{"compound": "polar orthorhombic (Pca21) Hf0.5Zr0.5O2 with Ga on 6.25% of the cation sites and compensating vacancies on 1.56% of the O sites", "system": "stress-free, one quasi-random Hf15Zr15Ga2O63 cell, uniform polarization reversal through the tetragonal structure", "method": "HSE06 on r2SCAN+rVV10 geometries", "remark": "the tetragonal structure is distorted", "calculated Eg (at the transition state) [eV]": 5.19}
{"compound": "planar-constrained hexagonal h-AlN with 20.8% of the cations replaced by B", "system": "stress-free, Al38B10N48 SQS supercell, one configuration", "method": "HSE06 on r2SCAN+rVV10 geometries", "remark": "this method missed its lab check", "calculated Eg (counting any defect levels) [eV]": 4.51}
{"compound": "a 5-layer stack of WSe2 in AbA BcB CaC AbA CaC stacking", "system": "sites lettered from the bottom, anions in capitals", "method": "HSE06 on r2SCAN+rVV10 geometries", "remark": "not checked against measurements", "calculated Eg [eV]": 1.62}
{"compound": "3-layer stack of InSe in AbbA CaaC AbbA stacking", "system": "stacking notation starts at the bottom, capitals mark anions", "method": "HSE06 on r2SCAN+rVV10 geometries", "remark": "not checked against measurements", "calculated Eg [eV]": 1.63}
{"compound": "w-AlN:B with B at 4.17% of cation sites", "system": "(0001) film biaxially strained by +2%, one Al46B2N48 SQS, P reversal in 48 f.u., lowest path found, path unconstrained", "method": "HSE06 on r2SCAN+rVV10 geometries", "calculated Eg (at the transition state) [eV]": 4.93}
{"compound": "anatase-phase TiO2 with 2 Sc substituted for Ti and 1 O atom removed in a cell of 24 formula units", "system": "lowest-energy atomic arrangement found, Pmm2 after optimization at zero stress", "method": "DD-PBE0 on r2SCAN+rVV10 geometries", "remark": "not checked against measurements", "calculated Eg [eV]": 3.66}
{"compound": "zinc-blende-type AlN alloyed with Lu at a cation fraction of 4.17%", "system": "stress-free, Al46Lu2N48 SQS supercell, one configuration", "method": "HSE06 on r2SCAN+rVV10 geometries", "remark": "this method missed its lab check", "calculated Eg (counting any defect levels) [eV]": 4.47}
{"compound": "O-deficient, Zn-doped monoclinic ZrO2 (P21/c), 6.25% of cation sites holding Zn and 3.12% of O sites empty for charge neutrality", "system": "stress-free, Zr30Zn2O62 SQS supercell, one configuration", "method": "HSE06", "remark": "not checked against measurements", "calculated Eg (counting any defect levels) [eV]": 5.07}
{"compound": "monoclinic (P21/c) ZrO2 with Ti on 6.25% of the cation sites", "system": "clamped to the polar phase's (111) plane at +2% biaxial strain, in its own lowest orientation, one quasi-random Zr30Ti2O64 cell", "method": "HSE06 on r2SCAN+rVV10 geometries", "remark": "not checked against measurements", "calculated Eg (counting any defect levels) [eV]": 4.87}
{"compound": "w-AlN:Y with Y at 33.3% of cation sites", "system": "zero stress, one Al32Y16N48 SQS supercell, best unconstrained minimum-energy path found for switching 48 f.u.", "method": "HSE06 on r2SCAN+rVV10 geometries", "calculated Eg (at the transition state) [eV]": 3.83}
{"compound": "Ruddlesden-Popper Sr5Ti4O13", "system": "(001) film at +1% biaxial strain, space group Cmc21", "method": "PBEsol", "remark": "not checked against measurements; its symmetry isn't settled", "calculated Eg [eV]": 1.94}
{"compound": "HfO2 in the tetragonal P42/nmc structure with Ba replacing 6.25% of the cations, charge-balanced by vacancies on 3.12% of the O sites", "system": "stress-free, Hf30Ba2O62 SQS supercell, one configuration", "method": "HSE06 on r2SCAN+rVV10 geometries", "remark": "not checked against measurements; the tetragonal cell is distorted, and is tetragonal only on average", "calculated Eg (counting any defect levels) [eV]": 5.89}
{"compound": "wurtzite GaN with Ca on 4.17% of the cation sites and Hf on 4.17% of the cation sites", "system": "stress-free, one quasi-random Ga44Ca2Hf2N48 cell, lowest unconstrained path found for polarization reversal in 48 formula units", "method": "HSE06 on r2SCAN+rVV10 geometries", "calculated Eg (at the transition state) [eV]": 2.88}
{"compound": "layered hexagonal GaN (layers constrained to be planar) doped with 12.5% Zn on the cation sublattice and charge-compensated by 4.17% vacancies on the N sublattice", "system": "stress-free, Ga42Zn6N46 SQS supercell, one configuration", "method": "HSE06 on r2SCAN+rVV10 geometries", "remark": "this method missed its lab check", "calculated Eg (counting any defect levels) [eV]": 1.21}
{"compound": "wurtzite SiC, 180° domain wall, (21-30) wall plane", "system": "stepped IDB* (a kink each 2½ cells), propagating through movement of those kinks, under -4% c-plane biaxial strain", "method": "HSE06 on r2SCAN+rVV10 geometries", "remark": "not checked against measurements; small changes of the gap are unreliable", "calculated Eg (of a single domain, on the supercell's k-mesh) [eV]": 2.65, "calculated Eg (with the walls, on the supercell's k-mesh) [eV]": 2.83, "valence-band edge shift with respect to the single domain [eV]": -0.05, "CBO relative to a single domain [eV]": 0.13}
{"compound": "polar orthorhombic (Pca21) Hf0.75Zr0.25O2 with uncompensated vacancies on 3.12% of the O sites", "system": "stress-free, one quasi-random Hf24Zr8O62 cell", "method": "PBEsol", "remark": "not checked against measurements", "calculated Eg (counting any defect levels) [eV]": 1.26}